First-principles data

formula; theory; remark; result
MoTe2 on ZrS3; r2SCAN+rVV10 with HSE06 band edges; -; ΔEc (MoTe2 relative to ZrS3) 0.856 eV
Mo0.25W0.75S2/ZrSeS vdW heterojunction; r2SCAN+rVV10 with HSE06 band edges; -; ΔEc (Mo0.25W0.75S2 relative to ZrSeS) 0.921 eV
tin selenide/bismuth oxyiodide vdW heterojunction; r2SCAN+rVV10 with HSE06 band edges; unreliable, as it has next to no gap; ΔEc (SnSe relative to BiOI) 1.607 eV
Sb2Te2Se/PtSTe vdW heterojunction; r2SCAN+rVV10 with HSE06 band edges; -; ΔEc (Sb2Te2Se relative to PtSTe) -0.608 eV
magnesium thioaluminate/tungsten disulfide vdW heterojunction; r2SCAN+rVV10 with HSE06 band edges; -; ΔEc (MgAl2S4 relative to WS2) 0.864 eV
tungsten sulfoselenide/Mo0.5W0.5S2 vdW heterojunction; r2SCAN+rVV10 with HSE06 band edges; -; ΔEc (WSeS relative to Mo0.5W0.5S2) -0.003 eV
indium monoselenide/germanium monohydride vdW heterojunction; r2SCAN+rVV10 with HSE06 band edges; -; ΔEc (InSe relative to GeH) -0.911 eV
tin selenide/molybdenum sulfide selenide vdW heterojunction; r2SCAN+rVV10 with HSE06 band edges; -; ΔEc (SnSe relative to MoSeS) 0.969 eV
molybdenum ditelluride/tin diselenide vdW heterojunction; r2SCAN+rVV10 with HSE06 band edges; unreliable, as it has next to no gap; ΔEc (MoTe2 relative to SnSe2) 1.147 eV
germanium monohydride/PtSTe vdW heterojunction; r2SCAN+rVV10 with HSE06 band edges; -; ΔEc (GeH relative to PtSTe) 0.556 eV
tin disulfide/Mo0.75W0.25S2 vdW heterojunction; r2SCAN+rVV10 with HSE06 band edges; -; ΔEc (SnS2 relative to Mo0.75W0.25S2) -0.838 eV
gallium selenide/bismuth triiodide vdW heterojunction; r2SCAN+rVV10 with HSE06 band edges; -; ΔEc (GaSe relative to BiI3) 1.288 eV
Mo0.75W0.25Se2 on WSSe; r2SCAN+rVV10 with HSE06 band edges; -; ΔEc (Mo0.75W0.25Se2 relative to WSSe) -0.413 eV
bismuth triiodide/germanium selenide vdW heterojunction; r2SCAN+rVV10 with HSE06 band edges; -; ΔEc (BiI3 relative to GeSe) -1.444 eV
tungsten ditelluride/PtSSe vdW heterojunction; r2SCAN+rVV10 with HSE06 band edges; -; ΔEc (WTe2 relative to PtSSe) 0.233 eV
ZrSe2 on WSeS; r2SCAN+rVV10 with HSE06 band edges; -; ΔEc (ZrSe2 relative to WSeS) -0.897 eV
WTeSe/palladium disulfide vdW heterojunction; r2SCAN+rVV10 with HSE06 band edges; -; ΔEc (WTeSe relative to PdS2) 0.067 eV
ZrSe2 on HfS2; r2SCAN+rVV10 with HSE06 band edges; -; ΔEc (ZrSe2 relative to HfS2) -0.059 eV
tin monosulfide/platinum disulfide vdW heterojunction; r2SCAN+rVV10 with HSE06 band edges; -; ΔEc (SnS relative to PtS2) 0.923 eV
molybdenum ditelluride/antimony telluride vdW heterojunction; r2SCAN+rVV10 with HSE06 band edges; -; ΔEc (MoTe2 relative to Sb2Te3) 0.726 eV
arsenene/gallium selenide vdW heterojunction; r2SCAN+rVV10 with HSE06 band edges; -; ΔEc (arsenene relative to GaSe) -0.197 eV
PtSSe/molybdenum ditelluride vdW heterojunction; r2SCAN+rVV10 with HSE06 band edges; -; ΔEc (PtSSe relative to MoTe2) -0.123 eV
TeO2 on WS2; r2SCAN+rVV10 with HSE06 band edges; -; ΔEc (TeO2 relative to WS2) 0.835 eV
Mo0.5W0.5Te2/PtSeTe vdW heterojunction; r2SCAN+rVV10 with HSE06 band edges; -; ΔEc (Mo0.5W0.5Te2 relative to PtSeTe) 0.007 eV